Sc$_6$InS$_4$ in Cmcm, #63; r²SCAN (remark: metallic, and in good metals electrons carry most of the heat); electronic thermal conductivity by Wiedemann Franz at 300 K 7.6 W/(m K); bulk over shear modulus 1.83; longitudinal sound speed 6.34 km/s; transverse sound speed 3.56 km/s; mean sound speed 3.97 km/s; Debye temperature 439 K; minimum lattice thermal conductivity 1.0 W/(m K)
YGaSi in P6$_3$/mmc, #194; r²SCAN; electrons per atom (filled shells, Y 4d) 2.3; band centre from the Fermi level (filled shells, Y 4d) -2.69 eV; electrons per atom (filled shells, Ga 4s) 0.9; band centre from the Fermi level (filled shells, Ga 4s) -8.54 eV; electrons per atom (filled shells, Ga 4p) 2.3; band centre from the Fermi level (filled shells, Ga 4p) -4.23 eV
Hf$_3$C$_2$ in R$\bar{3}$m, #166; r²SCAN; field gradient Vzz (C) 0.41 ×10²¹ V/m²; field gradient's asymmetry (C) 0.00
Sr(OH)Br in C2/m; r²SCAN; field gradient Vzz (Sr) 6.47 ×10²¹ V/m²; field gradient's asymmetry (Sr) 0.65; quadrupole coupling size (Sr) 47.7 MHz; highest NQR line (Sr) 7.67 MHz; field gradient Vzz (O) 13.1 ×10²¹ V/m²; field gradient's asymmetry (O) 0.04